crystal & space group & case & functional & remark & result \\
\hline
C & Fd-3m & F on C's site, charge +2, 1 unpaired electron, no free-carrier scattering, 1e20 defects/cm³ & PBEsol (partly with r2SCAN force constants) + T-matrix and Boltzmann transport & the same calculation in r2SCAN missed its lab check on dopants that give free carriers; leaves out scattering by the defect's spin or reorientation; from a small supercell, whose images affect the defect strongly; rough, as a distortion around the defect is nearly unstable; rough, as it relaxed to another structure than r2SCAN's; that move may be an artifact of one k-point & ⟨τ_ph-def⁻¹⟩ at 4 THz (IFC perturbation only) 1.3 ns⁻¹; ⟨τ_ph-def⁻¹⟩ at 6 THz (IFC perturbation only) 230 ns⁻¹; ⟨τ_ph-def⁻¹⟩ at 8 THz (IFC perturbation only) 11 ns⁻¹; ⟨τ_ph-def⁻¹⟩ at 12 THz (IFC perturbation only) 75 ns⁻¹; ⟨τ_ph-def⁻¹⟩ at 16 THz (IFC perturbation only) 170 ns⁻¹; ⟨τ_ph-def⁻¹⟩ at 24 THz (IFC perturbation only) 110 ns⁻¹ \\
amorphous 3:1:2 indium-gallium-zinc oxide & - & Zn atom (bonded to 4 O at 1.87 to 2.02 Å), pristine structure from quench run 2 & r2SCAN & such values missed their lab check; a learned potential made the glass & electric quadrupole interaction constant C_Q(⁶⁷Zn) -30.4 MHz; electric field gradient asymmetry parameter 0.87 \\
rutile-phase TiO₂ & - & (101) film strained 25% of the way to the lattice of SnO2, space group P21/c, the ideal rutile cell's axes, single domain at 0 K and fixed strain & LDA & the same calculation in r2SCAN+rVV10 missed its lab check; its symmetry isn't settled; undoped rutile TiO2 comes out much too soft & minimum principal static relative permittivity 265; middle eigenvalue of the static dielectric tensor 354; largest principal component of the total (electronic + ionic) static dielectric tensor 990 \\
gas-phase ion-pair formation e⁻ + SnMe3(vinyl) → SnMe3⁺ + C2H3⁻ + e⁻ & - & - & r2SCAN-D4//ωB97X-D3(BJ) & not checked against measurements & 0 K thermochemical limit for the reaction 8.95 eV \\
H-Si(111) with one Si-H bond on each topmost Si atom & - & recoil ejection of H from the surface, PKA: outermost H with 1 H–Si bond to the surface, E_PKA = 3.642 eV, direction: outward normal, cell: 1.15 nm², temperature: 0 K, one trajectory & r2SCAN molecular dynamics & - & H height change z(2.16 fs) − z(0) 0.53 Å; H height change z(5.06 fs) − z(0) 1.05 Å; H height change z(9.53 fs) − z(0) 1.57 Å; H height change z(14.91 fs) − z(0) 2.01 Å \\
dissociation of adsorbed SiCl₃I into adsorbed SiCl₃ and an adsorbed I atom on Si-terminated IrSi(011) (axes b < a < c) & - & - & optB88-vdW//rev-vdW-DF2 & the same calculation in rev-vdW-DF2 missed its lab check & intrinsic activation energy of the surface step, from the adsorbed reactant 0.32 eV; apparent activation energy relative to the gas-phase reactant -0.38 eV \\
m-HfO₂ & - & S-for-O substitution, charge -1, spin 1/2, on the O site with 3 Hf at a mean 2.08 Å, about C1 symmetry, nucleus: O with 4 Hf at 2.13 to 2.27 Å, 2.14 Å from the atom with the most spin & PBEsol on HSE06 geometries & - & a_iso(¹⁷O) 1.64 MHz; electron–nuclear dipolar coupling constant T for ¹⁷O (A∥ = A_iso + 2T) -5.20 MHz; quadrupolar coupling constant χ of oxygen-17 -0.25 MHz; site spin magnetisation (Voronoi-cell integration) 0.067 electrons \\
alpha-Al2O3 & R-3c & Fe on Al's site, charge +2, spin 3/2, about C3 symmetry, nucleus: Al with 6 O at 1.85 to 1.95 Å, 3.3 Å from the atom with the most spin, mean of 3 alike & DD-PBE0 on HSE06 geometries & - & ²⁷Al nuclear quadrupole coupling constant (NQCC) 3.77 MHz; site spin magnetisation (Voronoi-cell integration) 0.003 electrons \\
reaction Mo(CH2CHCH2)Cp(CO)2* → Mo(CH2CHCH2)Cp(CO)* + CO* on Mo(110) precovered with 1.1 (Cp) per nm² & - & surface cell area 1.75 nm² & rev-vdW-DF2 & this method missed its lab check on clean surfaces' barriers & apparent activation energy relative to the gas-phase reactant -4.82 eV; E_TS(covered) − E_TS(clean), both relative to the gas phase -0.02 eV \\
pristine Cu(111) & - & 1,3-diisopropylimidazol-2-ylidene adsorbed, 1.48 nm² supercell & RPBE//r2SCAN+rVV10 & not checked against measurements & non-dissociative adsorption energy (negative if bound) -0.31 eV \\
4H-SiC & P6₃mc & Pt-for-Si substitution, at the h site of Si, total magnetic moment 2 μ_B for q = 0 and 3 μ_B for q = -1 & DD-r2SCAN & the spin is unsure & generalised configuration coordinate offset ΔQ between the 0 and -1 charge states 0.68 amu^½ Å; maximum atomic displacement between charge states 0 and -1 0.07 Å \\
Cu_Si in CsCl-type RuSi(110) (Ru/Si termination, site depth 4.2 Å) & - & - & rev-vdW-DF2 & - & height h of Cu above the top atoms of the bare surface -4.25 Å; off-site relaxation distance of copper 0.04 Å; shortest Cu–Ru distance 2.56 Å; shortest Cu–Si distance 2.85 Å; q_Bader(Cu) 0.15 e; maximum host-atom displacement Δr_max 0.08 Å \\
F-43m SiGe host with phosphorus incorporated at 1.56% of the germanium lattice positions (3.7×10²⁰ cm⁻³) & - & ordered alloy, periodic dopants in charge state q = 0, undoped lattice parameters from r2SCAN, w/o SOC & TASK on r2SCAN geometries & the same calculation in HSE06 missed its lab check & optical effective mass of the undoped host in the rigid-band approximation at the same electron concentration 0.323 mₑ; unscreened intraband plasma energy ħω_p of the dopant-free host with the Fermi level rigidly shifted to the same electron density 1.25 eV \\
the second intermediate in the aqueous cleavage of the Si-O bond of Si(OH)2F-OSiH3 (a cluster model of SiO2) by water (helped by H2PO4⁻) & - & 3 further explicit waters, etchant at 1 mol/L, associative path; at this point: adduct & B3LYP-D4/C-PCM & - & Si–O distance to the leaving group 1.783 Å \\
reaction Al(CH3CH(CH2)CH3)2(CH3)* → Al(CH3CH(CH2)CH3)2* + CH3* on Al-terminated Al3Ta(110) & - & - & harmonic transition-state theory on rev-vdW-DF2 & this method missed its lab check on barriers & log10 k_b (s⁻¹ per site, unit coverages) at 300 °C 8.6; log10 of the reactive uptake coefficient per gas-surface collision at T = 300 °C 0.0 \\
InGaZnO₄ (amorphous) & - & O atom (bonded to 1 Ga and 3 Zn; 2.39 Å from the defect) at interstitial H (charge +1; as a hydroxyl; nearest metals Zn at 2.3 Å, Zn at 2.3 Å, Zn at 2.5 Å, In at 2.6 Å and Ga at 2.9 Å) & HSE06 on r2SCAN geometries & such values missed their lab check; a learned potential made the glass & nuclear quadrupole coupling constant C_Q of ¹⁷O -1.53 MHz \\
defective SrTiO₃ (perovskite, 4 f.u. cell, 1 Sr vacancy + 1 O vacancy) & - & minimum-energy configuration among those examined, symmetry P1, at zero applied stress & PBEsol & not checked against measurements & lowest zone-center optical phonon frequency of the 18-atom cell without LO-TO splitting 72 cm-1; highest optical phonon frequency at q = 0 (18-atom cell, no non-analytical correction) 864 cm-1 \\
H₃PO₄ pathway for Si–O cleavage of the SiO_xN_y model cluster Si(NHSiH₃)(OSiH₃)(OH)-OSiH₃ in water & - & associative attack at 1 molar etchant, with 3 more water molecules included explicitly & ωB97M-V/C-PCM//B3LYP-D4 & this method missed its lab check; the change with temperature is unreliable & per-bond log10 TST rate (rate in s⁻¹) for 1 M etchant at T = 80 °C 0.8; per-bond log10 TST rate (rate in s⁻¹) for 1 M etchant at T = 160 °C 0.8 \\
orthorhombic La₃Sn₇ & Cmmm & structure optimized with r2SCAN, axes chosen so that b > c > a & r2SCAN + Boltzmann transport with a constant mean free path & this method missed its lab check; the bands' parts of the mean Hall coefficient nearly cancel, so unequal scattering could change even its sign & ordinary low-field Hall coefficient R_H for B ∥ a at 295 K (negative for electrons) 2.81 ×10⁻¹⁰ m³/C; normal Hall coefficient at 295 K (low field along b, negative for n-type conduction) -6.59 ×10⁻¹⁰ m³/C; low-field ordinary Hall coeff. (295 K, B ∥ c, n-type negative) 10.2 ×10⁻¹⁰ m³/C; ordinary ⟨R_H⟩ (295 K, B → 0, orientation average) 2.12 ×10⁻¹⁰ m³/C \\
amorphous 2:1:2 indium-gallium-zinc oxide & - & O atom (bonded to 2 In, 1 Ga and 1 Zn; 2.53 Å from the defect) at an O vacancy (charge 0; the missing O was bonded to 2 In, 1 Ga and 1 Zn; nearest metals Zn at 1.5 Å, In at 1.9 Å, Ga at 2.5 Å, In at 2.6 Å and Zn at 3.1 Å) & LAK on r2SCAN geometries & such values missed their lab check; a learned potential made the glass; the sign means little, as η is near 1 & nuclear quadrupole coupling constant C_Q of ¹⁷O 3.22 MHz \\
tetragonal ZrO₂:Al,Mo (P42/nmc, 12.5% Al and 6.25% Mo relative to all cations) & - & fully relaxed, single Zr₂₆Al₄Mo₂O₆₄ SQS & LDA & not checked against measurements; the tetragonal cell is distorted, and is tetragonal only on average & average high-frequency dielectric constant ε_∞ 5.49 \\
cuprite Cu₂O & - & N-for-O substitution, lowest-energy configuration for each charge state & DD-r2SCAN & not checked against measurements & relaxation volume (charge state +1, electron reservoir at the VBM) -1.4 Å^3; relaxation volume of the defect with charge +1, electron chemical potential at the CBM 1.9 Å^3 \\
α-cristobalite SiO2(101) with 4.9 single silanols per nm² & - & C atom (in C8H24N4Ta; bonded to 3 H and N; one of 8 alike) of the adsorbed product of the step O-H* + Ta(NMe2)5 → O-Ta(NMe2)4* + HNMe2, coverage 0.61 per nm² & PBEsol ΔSCF on r2SCAN+rVV10 geometries & its lab check passed, but had no case like this; the product may have lower forms & BE(C 1s) relative to E_vac of the surface prior to adsorption (single-line experimental calibration) 291.05 eV \\
polar orthorhombic (Pca21) HfO2 with Lu on 6.25% of the cation sites and compensating vacancies on 1.56% of the O sites & - & stress-free, one quasi-random Hf30Lu2O63 cell, single domain, axis 1 the long one and 3 along the polarization as counted from fluorite & LDA & not checked against measurements & second-order elastic constant C11 412 GPa; second-order elastic constant C22 403 GPa; second-order elastic constant C33 396 GPa; second-order elastic constant C23 138 GPa; second-order elastic constant C13 135 GPa; second-order elastic constant C12 169 GPa \\